According to HSE06 hybrid DFT, LiSnCl3 in R3c has a calculated VBM–CBM gap of 4.72 eV.
At the r²SCAN+rVV10 level, a (110)-oriented surface of SnSe (tin selenide) in No. 107 shows a surface energy per unit area of 0.32 J/m².
According to r²SCAN+rVV10, from the optical spectrum, LaRu2Ge2 in No. 139 (wavelength: 633, thickness: 10) has a plasma frequency ωp of the free electrons of 4.06 eV.
At the HSE06 hybrid DFT level, PbGe3Se4 in Pm shows a calculated smallest direct band-gap energy Eg,dir of 1.41 eV.
According to Boltzmann equation in the hybrid HSE06+D3, α-vanadyl sulfate has an off-diagonal fraction κOD/κL at room temperature from phonon Boltzmann transport at the HSE06 level of 2.01 % and a HSE06-BTE average phonon linewidth normalized by frequency at room temperature of 1.03 %.
According to a search for other structures (r²SCAN, from learned potentials' guesses), TaNi4Al3 in No. 166 has a ΔE from this crystal to the lowest-energy alternative found by structure search of -16 meV atom⁻¹.
According to Boltzmann equation in the hybrid HSE06, MgTe (magnesium telluride) in No. 216 has an off-diagonal fraction κOD/κL at room temperature from phonon Boltzmann transport at the HSE06 level of 1.00 %, an anisotropy factor κ_lat(max)/κ_lat(min) at room temperature from the BTE with the HSE06 hybrid functional of 1.00, a HSE06-BTE phonon thermal conductivity at room temperature, minimised over all directions of 17.69 W/m-K, a HSE06-BTE average phonon linewidth normalized by frequency at room temperature of 0.80 % and a κl,avg (HSE06, T = 300 K) of 17.7 W/m-K.
According to r2SCAN meta-GGA, ferropseudobrookite (iron dititanate) has a G-modulus of 62 GPa and a Young's modulus of elasticity of 168 GPa.
According to r2SCAN meta-GGA, MgCdSn2P4 in No. 82 has a density ρ of 4.09 g/cc, an energy relative to competing phases of -1 meV atom⁻¹ and a cohesive energy of 3.15 eV per atom.
At the r²SCAN+rVV10 level, Ce3BiTe2 in No. 164 shows a net magnetic moment μ of 0.17 μB/atom.
According to Boltzmann equation in r²SCAN, with Nd's mass set to 209, scheelite-type neodymium arsenate (temperature: 300, mass of: Nd, mass: 209.0) has a coherence fraction κC/(κP + κC) at room temperature from r2SCAN BTE calculations with one element's mass modified of 2.49 %, a four-phonon scattering fraction for heat-carrying modes at room temperature from the Boltzmann transport equation with r2SCAN and an altered atomic mass for one element of 2.7 %, a phonon mean free path at 50% cumulative lattice thermal conductivity at room temperature (BTE, r2SCAN, one element's mass changed) of 61.5 nm, a lattice thermal conductivity along the a axis at room temperature from the Boltzmann transport equation in r2SCAN with the atomic mass of one element changed of 8.69 W/m-K, a κl,b (300 K, BTE, r2SCAN, mass substitution on one element) of 8.69 W/m-K and a lattice thermal conductivity along the c axis at room temperature (BTE, r2SCAN, one element's mass modified) of 6.31 W/m-K.
At the r²SCANh level, Rb3GaO3 in No. 12 shows a net magnetic moment μ of 0.00 μB/atom.
According to HSE06 hybrid DFT, tetragonal perovskite barium titanate has a calculated VBM–CBM gap of 3.31 eV. In experiments on it, the band gap is 3.3 eV (n-type).
According to r2SCAN meta-GGA, Nb2VC2 in No. 166 has a ΔEf of -0.56 eV per atom.
At the HSE06 hybrid DFT level, ZrTeSe in No. 11 shows a calculated smallest direct band-gap energy Eg,dir of 0.57 eV, a calculated band-gap energy (incl. SOC) of 0.11 eV, a density ρ of 5.24 g/cc and an energy relative to competing phases of 2 meV atom⁻¹.
At the r2SCAN meta-GGA level, wurtz-stannite Cu2HgSiS4 shows a G-modulus of 30 GPa and a Young's modulus of elasticity of 81 GPa.
At the r2SCAN meta-GGA level, Ca3AsP2 in No. 189 (carriers: holes, per-atom: 0.1) shows a SC transition temperature (r2SCAN, hole-doped, 0.1 h⁺/atom) of 0.0 K, a r2SCAN superconducting transition temperature from anisotropic theory with 0.1 holes per atom of 0.0 K, a λ (r2SCAN, 0.1 holes/atom) of 0.25 and a r2SCAN logarithmically averaged phonon energy ħω_log at a doping of 0.1 holes per atom of 18.2 meV.
According to r2SCAN meta-GGA, AlNbO4 (aluminum niobate) in No. 13 has a density ρ of 5.07 g/cc, an energy relative to competing phases of 15 meV atom⁻¹ and a cohesive energy of 6.64 eV per atom.
At the r2SCAN meta-GGA level, MgCdZn2Se4 in No. 121 shows a volume per atom of 25.1 A^3/atom.
At the r²SCANh level, Ba2Ge3O8 in No. 12 shows a calculated VBM–CBM gap of 4.13 eV.
At the r2SCAN meta-GGA level, NiAs-type scandium monotelluride shows a vF (rms) of 3.72 10⁵ m/s, an a-axis plasma frequency of 2.66 eV, a b-axis plasma energy ħω_p of 2.66 eV and an ωp (E ∥ c) of 3.80 eV.
At the r2SCAN meta-GGA level, CsDyS2 in No. 194 shows a BTE-calculated LTC along the a axis at room temperature using r2SCAN of 4.36 W/m-K, a lattice contribution to the thermal conductivity along b at room temperature (Boltzmann transport, r2SCAN meta-GGA) of 4.36 W/m-K, a lattice thermal conductivity κL in the c direction at room temperature from the phonon BTE with the r2SCAN functional of 2.26 W/m-K, a phonon mean free path at 50% cumulative lattice thermal conductivity at room temperature (BTE, r2SCAN) of 25.0 nm, an isotopically pure average lattice thermal conductivity at room temperature (r2SCAN, BTE) of 3.68 W/m-K and a four-phonon contribution to the total scattering rate of heat-carrying phonons at room temperature (BTE, r2SCAN) of 11.0 %.
According to r2SCAN meta-GGA, ZrNiSi in No. 62 has a ΔEf of -0.94 eV per atom.
At the revTPSS level, MgFeGe in No. 129 shows a ΔEf of -0.22 eV per atom.
At the r²SCAN+D4 level, ScTe5 in Cmcm shows a ΔEf of -0.54 eV per atom.
According to r²SCAN+rVV10, Li2Pt2Sn in No. 164 has a bulk elastic modulus of 78 GPa.
At the DD-RSH-CAM with spin-orbit coupling level, ZnInGaO4 (indium gallium zinc oxide) in No. 160 shows a calculated DD-RSH-CAM minimum direct gap minus fundamental gap of 0.00 eV.
According to r2SCAN meta-GGA, Y2Ge in P-62m has a G-modulus of 44 GPa and a Young's modulus of elasticity of 108 GPa.
According to phonons alone in r²SCAN, at 300 K, LiBa2Rh in No. 160 has an electron mean free path λ at room temperature (r2SCAN, with any SOC correction) of 9.9 nm and a phonon-limited electrical resistivity at room temperature (r2SCAN, including any spin-orbit correction) of 51.60 μΩ·cm.
At the r2SCAN meta-GGA level, ScGa2 in Imma shows a net magnetic moment μ of 0.00 μB/atom.
At the r²SCAN+U level, Al4V2O9 in P-3c1 shows a density ρ of 4.33 g/cc and an energy relative to competing phases of 22 meV atom⁻¹.
According to Boltzmann equation in r²SCAN, with Sc's mass set to 175, LuFe2ScO6 in P3 (temperature: 300, mass of: Sc, mass: 175.0) (remark: without scattering by spins) has an orientation-averaged phonon thermal conductivity at room temperature from the Boltzmann transport equation using r²SCAN and a modified mass for one element of 7.62 W/m-K, a phonon thermal conductivity κph in the highest-κ direction at room temperature, from the Boltzmann equation with r2SCAN and a modified mass for one element of 7.86 W/m-K, a lattice thermal conductivity along the least conductive direction at room temperature (BTE, r2SCAN, one element's atomic mass modified) of 7.14 W/m-K, a κ_lat anisotropy ratio (max/min) at room temperature from the r2SCAN phonon BTE with mass substitution on a single element of 1.10, a mean phonon thermal conductivity of the isotopically pure crystal at room temperature from the Boltzmann transport equation in r2SCAN, with the mass of one element altered of 7.63 W/m-K and a lattice thermal conductivity along the a axis at room temperature from the Boltzmann transport equation in r2SCAN with the atomic mass of one element changed of 7.86 W/m-K.